According to PBE, Y₃Fe₅Ge (No. 74) has a net spin moment of 1.11 μB/atom.
At the PET-MAD-S 1.6 (machine-learned potential) level, MoRu₂Al (No. 225) shows a bulk elastic modulus of 220 GPa.
At the LDA level, Pb2HfTiO6 (P4mm) (+3% biaxial strain in the (001) plane, other dimensions held) shows a calculated min. direct gap of 2.622 eV.
At the HSE06@PBE level, HfCl₄ (No. 13) shows a calculated band gap of 5.46 eV.
At the LDA level, PbZn₃Se₂Te₂ (No. 6) shows an average electron effective mass of 0.30 m0.
At the SevenNet-0 (machine-learned potential) level, Li2SnCSiO7 (P21/m) shows a mean atomic volume of 12.3 Å3/atom.
At the PBEsol level, ReFePdNi₅ (No. 123) shows a mean density of states in a window of roughly ±0.2 eV centred on E_F of 1.340 states/eV per atom, a degree of spin polarisation around E_F of -33.32 % and a largest local spin magnetic moment μ_spin of 2.973 Bohr magnetons.
According to PBEsol, CdZn₂Te₃ (No. 21) (remark: doubtful: the gap is so narrow that the bands may be inverted) has a hole conductivity effective mass (directional harmonic mean) of 0.256 m0.
According to HSE06@PBE, SbI₃Cl₈ (No. 2) (+0.5% uniaxial deformation along [100]) has a calculated band gap of 1.82 eV.
According to PBE+U, FeZnC₂O₆ (No. 2) has a mean atomic volume of 10.0 Å3/atom.
At the PBEsol level, Zr₂Ti₂Pt₃Si₅ (No. 5) (with the lattice vectors of Zr₂Ti₂Ge₃Si₅) shows a mean density of states in a window of roughly ±0.4 eV centred on E_F of 0.670 states/eV per atom.
At the PBE level, WMoN2 (P3m1) shows a mean density of states in a window of roughly ±0.2 eV centred on E_F of 0.669 states/eV per atom.